Computed values

monoclinic HfO2 (P21/c), pair made of Ti incorporated on the Hf sublattice and the N interstitial (Ti_Hf–N_i), net spin 0 μB at charge +3 and 1 μB at charge +2, in a metastable form at charge +2 / r²SCAN (remark: it has rearranged away from the named sites) / offset ΔQ of the potential energy curve minima for charge states +3 and +2 1.83 amu^½ Å / ΔR_max between charge states +3 and +2 0.13 Å
Zn/Ge co-doped rocksalt GaN with 25% Zn and 25% Ge on the cation sites, stress-free, one quasi-random Ga24Zn12Ge12N48 cell / r2SCAN+rVV10 / cell volume divided by the number of cation sites 18.89 Å^3
wurtzite AlN (P63mc), pair made of Hf incorporated on the Al sublattice and a N monovacancy (Hf_Al–V_N), charge 0, spin 1, about Cs symmetry, nucleus: N with 4 Al at 1.90 to 1.93 Å and 1 Hf at 2.90 Å, 2.9 Å from the atom with the most spin / DD-PBE0 on HSE06 geometries / ¹⁴N isotropic hyperfine coupling constant 10.8 MHz / ¹⁴N anisotropic hyperfine constant b (A∥ = a + 2b) 1.11 MHz / ¹⁴N quadrupole coupling constant e²qQ/h 0.59 MHz / net unpaired spin inside the atomic Voronoi polyhedron 0.061 electrons
vapour-phase ligand metathesis BHBr2 + BH3 → 2 BH2Br / CCSD(T)//ωB97X-D3(BJ) (remark: not checked against measurements) / H(products) − H(reactants) at 298 K -12.3 kJ mol⁻¹
a-TeO2, reaction Te-O + H2O → Te-OH + H-O of one molecule with one Te-O bond, at one 2.11 Å bond picked for a low transition state, with the attacked Te bonded to 4 O, and the leaving O to 2 Te at an angle of 125° to the bond / transition-state theory on r2SCAN+rVV10 (remark: not checked against measurements; a learned potential made the glass; other bonds change too; no tunnelling or back reaction) / base-10 logarithm of the ZPE-inclusive rate prefactor in s⁻¹ at 25 °C 14.7 / log10(k/s⁻¹) at 400 °C, with the molecule already next to the bond 9.2 / base-10 logarithm of the per-bond reaction rate in s⁻¹ under equilibrium with the gas phase (p = 1 bar, T = 400 °C) 4.4 / base-10 logarithm of the ZPE-inclusive rate prefactor in s⁻¹ at 400 °C 13.7 / log10(k/s⁻¹) at 900 °C, with the molecule already next to the bond 10.9 / base-10 logarithm of the per-bond reaction rate in s⁻¹ under equilibrium with the gas phase (p = 1 bar, T = 900 °C) 4.7
gaseous RuOF, name: fluorooxoruthenium / binary-encounter-Bethe (BEB) theory on G0W0 levels//ωB97X-D3(BJ) (remark: not checked against measurements; a ground state's spin is unsure) / peak electron-impact total ionization cross section (TICS) 8.32 Å² / electron kinetic energy at the ionisation cross-section peak (E_peak) 92 eV
α-Al2O3 (R-3c), pair made of Ga incorporated on the Al sublattice and Ga incorporated on the Al sublattice (Ga_Al–Ga_Al), charge +1, spin 1/2, about C1 symmetry, nucleus: Ga with 5 O at 1.84 to 2.04 Å, part of the defect, 2.39 Å from the atom with the most spin / PBEsol on HSE06 geometries / e²qQ/h for ⁶⁹Ga 21.5 MHz / net unpaired spin inside the atomic Voronoi polyhedron 0.002 electrons
bare β-Ga2O3 (010) surface, C atom (in CH3; bonded to 3 H, and to Ga of the surface) of reacted GaMe3 (split into C2H6Ga (on O) and CH3 (on Ga)), coverage 0.73 per nm² / PBEsol ΔSCF on r2SCAN+rVV10 geometries (remark: not checked against measurements; the surface is metastable, as it has a lower form; other products may be lower) / E_B(C 1s) − E_B(C 1s, C bonded to 3 H and Ga in gas-phase GaMe3) -0.43 eV
Fe_3 on Si(111) terminated with 1 ML CH3, counted as one CH3 per top Si atom, unreacted with the surface / GGA-PBEsol (remark: the same calculation in r2SCAN+rVV10 missed its lab check; an atom lies within the surface; may include a change of the surface itself; the lowest form lies wholly beneath the top layer; the two forms lie at unlike depths, so it's no preference of shape; its magnetic state differs between methods; the flat form isn't level) / energy of the heaped or upright form relative to the flat-lying form 1.72 eV
Ge(110), with one H on each top Ge atom, etch step (*Ge)(*GeH)Ge(OH)2 + H2O(g) → (*GeH)Ge(OH)3 + *GeH (H2O breaking the Ge-Ge back bond; once the site has reacted with 1 H2O), 1.36 nm² cell / HSE06-D3(BJ)//r2SCAN+rVV10 (remark: its k-points omit Γ, so the gap may be too wide) / theoretical band gap of the thin slab before the reaction step, including surface states 2.39 eV / highest occupied level of the slab relative to the vacuum level before reaction -5.19 eV / pre-reaction lowest unoccupied energy level of the slab with respect to vacuum -2.81 eV / theoretical thin-slab energy gap with the products still on the surface, taking surface states into account 2.45 eV
NbAl3 (I4/mmm), Hf solute, rich limits set by the pure elements or spontaneous vacancies, ignoring other compounds / r²SCAN (remark: this method missed its lab check; this route is in doubt) / Nb-rich equilibrium activation enthalpy of diffusion via V_Al, with its most stable site as the zero of energy 2.97 eV / activation energy for Al-vacancy-mediated diffusion at equilibrium under Al-rich conditions, referenced to the most stable site 6.01 eV
bond-breaking step that turns adsorbed CH3C(C)C(C)CH3 into adsorbed CH3C(C)C(C)CH2 plus hydrogen adatom on Al/Ru-terminated RuAl(110) / RPBE//rev-vdW-DF2 (remark: not checked against measurements) / Δ_rE for separately adsorbed species 0.46 eV
Ru(0001) with no preadsorbed species, band of the symmetric Ru-C stretch of CH2 bonded to C and three Ru (mixed with the skeletal bend at Ru bonded to C and 9 Ru; one mode per cell) at the reacting site after the step ZnEt2 → ZnEt* + Et*, 1.0 nm² cell / r2SCAN+rVV10 (remark: such values missed their lab check in r2SCAN+rVV10; the product may have lower forms) / harmonic frequency 363 1/cm / ω_harm (D in place of H) 340 1/cm
antiparallel-stacked GaTe bilayer (GaSe structure) in AbbA/CbbC stacking, sites lettered from the bottom, anions in capitals / rev-vdW-DF2 with spin-orbit coupling (remark: not checked against measurements) / valence band edge vs. the vacuum level above the top surface (at 0.12 of the way along Γ→K) -4.974 eV / share of the VBM partial charge density in layer 1 from the bottom 50 % / share of the VBM partial charge density in layer 2 from the bottom 50 % / conduction band edge at M with respect to the vacuum level above the slab -4.181 eV / contribution of layer 1 from the bottom to the conduction band minimum 50 % / contribution of layer 2 from the bottom to the conduction band minimum 50 %
boron interstitial in amorphous Ta2N, relaxed from the largest voids, mean over sites / RPBE on r2SCAN geometries (remark: not checked against measurements; a learned potential made the glass; an estimate, as the glass settled further at some sites) / formation energy in the B-rich limit (bulk B reference) -0.34 eV
a-In–Ga–Zn–O with cation ratio In:Ga:Zn = 1:3:2, Ga atom (neighbours O at 1.88, 1.88 and 1.90 Å; nearest metal Zn at 2.98 Å; 2.13 Å from the defect) with the most spin in its sphere at an O vacancy holding one H (charge 0; as H on metal; the missing O was bonded to 2 Ga and 1 Zn; nearest metals Ga at 2.0 Å, Zn at 2.0 Å, Ga at 2.1 Å, Ga at 3.4 Å and Zn at 3.9 Å) / r²SCAN (remark: a learned potential made the glass; this form is never the stable one in HSE06) / integrated s spin density within the atom's PAW sphere 0.200 electrons / l = 1 projected spin population in the atom's PAW augmentation sphere 0.147 electrons / atomic d spin population ρ_d within the PAW radius -0.005 electrons
bare (100)-oriented MgO surface, one impact of a neutral 50 eV Ar atom, incident along the normal, on a line that passes 1.09 Å from O at the top and 1.11 Å from Mg at the top, slab at 0 K, depths below the host's highest atom, negative above it / r2SCAN molecular dynamics (remark: the total energy wasn't well conserved; one trajectory, not a mean) / total kinetic energy of the slab atoms after 0.8 fs 0.00 eV / total kinetic energy of the slab atoms after 5 fs 0.00 eV / total kinetic energy of the slab atoms after 9.2 fs 0.00 eV / total kinetic energy of the slab atoms after 13.4 fs 0.02 eV / total kinetic energy of the slab atoms after 17.8 fs 0.79 eV / total kinetic energy of the slab atoms after 21.9 fs 8.20 eV
fluorinated anatase TiO2(001) slab (F_term = 4.7 nm⁻²) + 0.8 HF nm⁻², removal of one surface atom as TiF4(g), 1.28 nm² cell / HSE06//r2SCAN+rVV10 (remark: not checked against measurements; a rebuilt layer, which a real surface needn't reach; an upper bound) / removal energy at the easiest site found, with any ligands taken from the surface 3.67 eV
HfZrO4 (Pc), F on O's site next to Y on Hf's site, polar orthorhombic phase, Hf and Zr in alternate (001) planes, charge -2, on the O site with 2 Zr at 2.04 to 2.16 Å and 1 Hf at 2.13 Å, atom: Y with 7 O at 2.15 to 2.56 Å and 1 F at 2.35 Å, part of the defect / r²SCAN / net Bader charge on Y in the ground state 2.25 e
a-In–Ga–Zn–O with cation ratio In:Ga:Zn = 4:1:1, O atom (bonded to 4 In; to 2 In and 1 Ga without the defect; 1.73 Å from the defect) at an O vacancy (charge +2; the missing O was bonded to 4 In; nearest metals In at 2.0 Å, In at 2.3 Å, In at 2.5 Å, In at 2.6 Å and In at 3.1 Å) / LAK on r2SCAN geometries (remark: such values missed their lab check; a learned potential made the glass; includes a lasting rearrangement of the glass) / electric quadrupole coupling constant C_Q of the O-17 nucleus 3.46 MHz
SiC (F-43m), substitutional W on the Si site at the Si core of a Lomer dislocation, Burgers vector 1/2⟨110⟩, line along ⟨110⟩, glide plane (001), core structure: 5/7 ring, one defect per 12.3 Å of line / r²SCAN (remark: this method missed its lab check in Si; the crystal between the cell's cores is strongly sheared) / E_b to the dislocation (E_b > 0 attractive), E_F at midgap, q_core = +2, q_bulk = +1 1.36 eV / dislocation binding energy of the defect with charge +2, positive if attractive 1.40 eV / dislocation binding energy of the defect with charge +1, positive if attractive 1.39 eV / dislocation binding energy of the defect with charge 0, positive if attractive 1.50 eV
hydroxylated hexagonal La2O3(0001) (10.0 OH/nm²), surface O atom (bonded to H and 3 La, and to Hf of the adsorbate; donating an H bond to N; 0.2 Å below the adsorbate-free surface's top heavy atom) beside the adsorbed product of the step O-Hf(NEtMe)3* + H2O → O-Hf(NEtMe)2(OH)* + HNEtMe (earlier: Hf(NEtMe)4 binds at O-H and loses NEtMe as HNEtMe), coverage 0.83 per nm² / r2SCAN+rVV10 (remark: one of several forms of this termination; the surface is metastable, as it has a lower form; the product may have lower forms) / O-H bond distance 0.97 Å / O-La bond length (min) 2.65 Å / d_max(O–La) 2.74 Å / surface–adsorbate O–Hf bond length 2.63 Å / H···N distance of the donated hydrogen bond 2.13 Å
parallel bilayer of CdI2-type ZnBr2 on ZrSe2 in AbC CaB stacking, sites lettered from the bottom, anions in capitals, strained to a common lattice / HSE06-D3(BJ) on r2SCAN+rVV10 geometries (remark: not checked against measurements; sensitive to the layer spacing, which this method didn't relax) / E − E(AbC AbC) 98.54 meV per unit cell
bare (111)-oriented silver surface, surface Ag atom (bonded to 9 Ag, and to O of the adsorbate; level with the adsorbate-free surface's top heavy atom) beside the adsorbed product of the step MoO2Cl2 → MoO2Cl* + Cl*, coverage 0.87 per nm² / PBEsol ΔSCF on r2SCAN+rVV10 geometries (remark: its lab check passed, but had no case like this; the product may have lower forms) / BE(Ag 3d5/2) relative to the Fermi edge with single-line experimental calibration 368.20 eV / Ag 3d5/2 binding energy shift relative to the substrate peak -0.12 eV
rutile SnO2 (P42/mnm), pair made of In incorporated on the Sn sublattice and N incorporated on the O sublattice (In_Sn–N_O), charge +4, C1 symmetry, local vibrational mode: the 3rd highest of 4 / r²SCAN (remark: its lab check passed, but had no case like this; may lie within the host's longitudinal optical band) / harmonic ¹⁴N → ¹⁵N isotope shift for the defect N atom -4.3 1/cm
(10-14)-oriented MgCl2 surface, reaction Mg(dmae)* + Cl* + Hdmae(g) → Mg(dmae)2* + HCl(g) (dmae = 2-dimethylaminoethoxide) at a top Mg atom (originally bonded to 5 Cl), 1.56 nm² cell / rev-vdW-DF2//r2SCAN+rVV10 (remark: not checked against measurements) / reaction energy ΔE for taking up the ligand -0.39 eV
gas-phase dissociation As(NEt2)2(OH) → As(NEt2)2 + OH / PBE0-D3(BJ)//ωB97X-D3(BJ) (remark: not checked against measurements) / D_0 3.48 eV
dication [V(H2PO4)(H2O)5]²⁺ in water, octahedral, triplet, ligand bound by 1 phosphoryl O, protonated at phosphoryl O ×2; ligand, in any protonation state: phosphate / ωB97M-V/SMD//B3LYP-D4 with 12 explicit outer waters / total charge on the outer waters from IAO population analysis 0.80 e
the reaction Si2H6* → 2 SiH3* on Si-terminated tetragonal MoSi2(112) precovered with 4.8 Cl per nm², 1.24 nm² cell / r2SCAN+rVV10//rev-vdW-DF2 (remark: the same calculation in rev-vdW-DF2 missed its lab check on clean surfaces' barriers; the surface itself rearranges; the layer rearranges into a higher form than its reference, and a lower one may exist; DFT didn't follow the whole path; further bonds break past the saddle) / E_a from the adsorbed reactant 0.82 eV / reverse activation barrier from the separately adsorbed products 1.32 eV / E_a,app (from the gas-phase reactant) 0.49 eV / E_TS(covered) − E_TS(clean), both relative to the gas phase 0.34 eV
α-cristobalite SiO2 (101) with silanol number α_OH = 4.9 nm⁻² (single silanols), C atom (bonded to 3 H and C; one of 2 alike) of intact adsorbed InMe2(OiPr), coverage 0.61 per nm² / r2SCAN+rVV10 (remark: at best metastable, as a reacted form is lower) / C-H bond distance 1.09 Å / interatomic distance between bonded C atoms 1.52 Å / vertical distance above the highest heavy atom of the adsorbate-free surface 2.1 Å
amorphous In-Ga-Zn oxide (In:Ga:Zn = 1:3:6), Ga atom (bonded to 4 O; 3.97 Å from the defect) at an O vacancy (charge 0; the missing O was bonded to 1 Ga and 3 Zn; nearest metals Ga at 1.6 Å, Zn at 1.6 Å, Zn at 2.1 Å, Zn at 2.4 Å and Ga at 3.4 Å) / LAK on r2SCAN geometries (remark: such values missed their lab check; a learned potential made the glass) / ⁷¹Ga quadrupolar coupling constant C_Q 25.5 MHz
metal-insulator-metal stack (amorphous HfO2, TiN(001) electrodes), Ti on Hf's site (2.1 Å into the amorphous HfO2 from the electrode's outer plane; nearest its centre are Ti at 0.0 Å, O at 1.9 Å and N at 2.0 Å) in a stack / PBEsol on r2SCAN geometries (remark: atoms' shifts narrowly missed their lab check; one small model of the interface; the stack has a lower, rebuilt form) / initial-state contribution to the defect-induced Ti 2p binding-energy shift ΔE_B, averaged over 2 atoms at a distance of 3.0 Å from the defect center 0.03 eV / Ti 2p ΔBE due to the defect (initial state, single atom, r = 3.3 Å from the defect centre) 0.01 eV / initial-state contribution to the defect-induced Hf 4f binding-energy shift ΔE_B, averaged over 2 atoms at a distance of 3.3 Å from the defect center -0.07 eV / N 1s ΔBE due to the defect (initial state, single atom, r = 3.5 Å from the defect centre) -0.02 eV / N 1s ΔBE due to the defect (initial state, single atom, r = 3.6 Å from the defect centre) -0.03 eV / Hf 4f ΔBE due to the defect (initial state, single atom, r = 3.6 Å from the defect centre) -0.13 eV